Computed values

- As2Sb2TeSe2 (space group Pm, #6): LDA (remark: doubtful: it includes the strain energy of another functional's geometry) E_form -0.1 eV per atom
- sellaite (magnesium difluoride): PBEsol E_form -3.5 eV per atom [lab value: formation enthalpy = -263.5 kcal/mol (single crystal, 298 K)]
- RbNbCl6 (space group R-3m, #166): HSE06 E_form -1.6 eV per atom
- PdPtNi2SiGe (space group P21/m): MACE-MPA-0 (machine-learned potential) E_form -0.5 eV per atom